DFT results

Task: estimate the HSE06 result for GaAlN2 in P3m1 (+0.5% biaxial strain in the (0001) plane).
Answer: theoretical E_g^dir 4.093 eV

Q: What does LDA (VWN) give for CeAg2Ge2 in I4/mmm, tetragonal (remark: doubtful)?
A: The average DOS within approximately ±0.2 eV of the Fermi level is 1.524 states/eV per atom and the degree of spin polarisation around E_F is 78.30 %.

Q: What does PBE give for BiVO4 in P-4m2, tetragonal (cell parameters taken from BiNbO4)?
A: The average nearest-neighbor distance is 2.079 Å and the average V-site bond length (4 nearest neighbors) is 1.944 Å.

Q: What does LDA give for La2GaAlO6 in R-3, rhombohedral?
A: The cell volume per atom is 11.0 Å³ per atom.

Q: What does PBEsol give for ZrHfSe4 in P4/mmm?
A: The cell volume per atom is 22.8 Å³ per atom.

Q: What does HSEsol give for WVS4 in P-6m2, hexagonal?
A: The magnetization M is 0.16 μB/atom.

Task: estimate the PBE0@PBE result for Ge3N4 in I-43d, cubic.
Answer: theoretical E_g^dir 4.108 eV

Task: estimate the MACE-MPA-0 (machine-learned potential) result for Hf5CP4 in R-3m, rhombohedral.
Answer: cell volume per atom 16.5 Å³ per atom

Task: estimate the WC result for Pb3Zr2TiO9 in Amm2, orthorhombic (remark: doubtful: it includes the strain energy of another functional's geometry).
Answer: E_form -2.47 eV/atom

Q: What does PBE0@PBE give for alpha-CdSO4 in Pmn21, orthorhombic (uniaxially strained by -1.5% along [001])?
A: The theoretical E_gap is 5.69 eV.

Q: What does r²SCANh give for MgMnTe2 in P-4m2, tetragonal (ε = +2.4% along [001], all other strain components zero)?
A: The theoretical E_gap is 3.39 eV.

Q: What does HSE06 give for ordered InTe0.5Se0.5 in R3m, rhombohedral?
A: The theoretical E_g^dir is 0.474 eV.

Q: What does PBE give for LuLaSn6 in P4/mmm, tetragonal (remark: doubtful)?
A: The average DOS within approximately ±0.2 eV of the Fermi level is 0.549 states/eV per atom.

Q: What does r²SCAN+D4 give for alpha-PbO2-type ZnF2?
A: The Voigt–Reuss–Hill shear modulus is 35.69 GPa, the Young's modulus E in the Hill approximation is 96.76 GPa, the VRH Poisson's ratio is 0.355, the longitudinal wave velocity of the polycrystalline aggregate is 5.594 km s⁻¹, the isotropic aggregate V_S is 2.649 km s⁻¹ and the elastic Debye temperature θ_D is 396.0 K.
When ZnF2 (rutile, P42/mnm) is measured, the shear modulus is 39.37 GPa (296 K, Hill average from single-crystal elastic constants, ultrasonic pulse), the Poisson's ratio is 0.341 (298 K, Hill average of single-crystal constants, ultrasonic pulse), the longitudinal speed of sound is 5.643 km/s (296 K, isotropic Hill average from single-crystal elastic constants, ultrasonic pulse), the transverse speed of sound is 2.82 km/s (296 K, isotropic Hill average from single-crystal elastic constants, ultrasonic pulse) and the Debye temperature is 416.7 K (296 K, from elastic constants, from Hill average sound velocities at room temperature, ultrasonic pulse).

Q: What does PBE give for Al2GeSiO7 in Cm (+1% biaxial strain in the (001) plane)?
A: The theoretical E_g^dir is 3.486 eV.

Q: What does LDA give for La2AgGa in P4/mmm, tetragonal (under an applied pressure of 6 GPa) (remark: doubtful: the average over energy may be far from the value at the Fermi level itself, and can even change the other way)?
A: The average DOS within approximately ±0.2 eV of the Fermi level is 0.861 states/eV per atom.

Q: What does r2SCAN give for TaPtGe in P4/nmm, tetragonal?
A: The unit-cell parameter a is 3.923 Å, the c-axis length is 6.637 Å, the ρ_calc is 14.59 g/cm^3, the average nearest-neighbor distance is 2.616 Å, the shortest Ta–neighbor distance in the first coordination shell is 2.774 Å and the maximum distance from Ta to its first-shell neighbors is 2.879 Å.

Q: What does PBEsol give for CdCoO3 in P4/mmm, tetragonal (under an applied pressure of 2 GPa)?
A: The unit-cell parameter a is 3.599 Å, the c-axis length is 3.907 Å, the ρ_calc is 7.196 g/cm^3, the average nearest-neighbor distance is 1.980 Å, the shortest Co–neighbor distance in the first coordination shell is 1.800 Å and the maximum distance from Co to its first-shell neighbors is 1.953 Å.

Q: What does LDA give for Ni3Cu3Sn2 in Pm (+3% biaxial strain in the (001) plane)?
A: The average DOS within approximately ±0.2 eV of the Fermi level is 0.514 states/eV per atom, the strain-induced change in total energy is 16.21 meV atom⁻¹ and the mean in-plane normal stress in the tension-positive convention is 6.674 GPa.

Task: estimate the PBEsol result for a freestanding sheet of GeBiSbTe4 (uniaxial strain ε_xx = +3%, x ∥ shortest lattice vector).
Answer: theoretical E_gap 0.64 eV

Task: estimate the PBE result for ordered Mg0.5Zn0.5Se in P3m1, trigonal.
Answer: E_form -0.97 eV/atom

Q: What does PET-OMAD-S (machine-learned potential) give for NiAs-type MoN?
A: The E_form is -0.62 eV/atom.
When MoN (phase not stated) is measured, the formation enthalpy is -70 kJ/mol, or -0.363 eV/atom.

Q: What does PBE0 give for GaAl2As3 in P3m1?
A: The theoretical E_g^dir is 2.595 eV.

Q: What does MEAM (force field) give for 2H-AlN ((0001) biaxial strain, ε = +1.5%)?
A: The strain-induced change in total energy is 4.918 meV atom⁻¹ and the mean in-plane normal stress in the tension-positive convention is 4.756 GPa.

Q: What does GFN1-xTB (tight binding) give for Ga3Al3NAs5 in Pm, monoclinic (ε = +2.4% along [001], all other strain components zero)?
A: The strain-induced change in total energy is 4.392 meV atom⁻¹ and the σ (uniaxial, tension positive) is 2.753 GPa.

Task: estimate the PET-OMAD-S (machine-learned potential) result for ordered Sc0.5Al0.5N in R3m, rhombohedral.
Answer: elastic stiffness c44 41.86 GPa, VRH Poisson's ratio 0.327, longitudinal wave velocity of the polycrystalline aggregate 8.584 km s⁻¹, isotropic aggregate V_S 4.351 km s⁻¹ and elastic Debye temperature θ_D 628.5 K

Task: estimate the PBEsol result for PbZnSe2 in R-3m (at 1 GPa).
Answer: average DOS within approximately ±0.2 eV of the Fermi level 0.061 states/eV per atom

Q: What does mBJ give for Li2TaNbO6 in P4/m, tetragonal (remark: doubtful)?
A: The directionally averaged hole effective mass (harmonic mean) is 1.957 m₀.

Q: What does rev-vdW-DF2 give for Sn3GeS8 in P2/m?
A: The cell volume per atom is 22.2 Å³ per atom.

Q: What does MACE-MPA-0 (machine-learned potential) give for Hg2Mn3O5 in I4/mmm, tetragonal?
A: The min. optical phonon freq. at Γ (imag. as negative) is 23.80 cm⁻¹.

Q: What does PBE give for Pd3HgCd3Sn in Pm, monoclinic (under biaxial strain of +2% in the (100) plane, other dimensions fixed) (remark: doubtful)?
A: The strain-induced change in total energy is 8.014 meV atom⁻¹.

Task: estimate the PBEsol result for Cd2Zn6S7Se in P3m1, trigonal ((0001) biaxial strain, ε = -0.8%) (remark: doubtful).
Answer: perpendicular strain ε_⊥ along the (0001) normal 0.574 %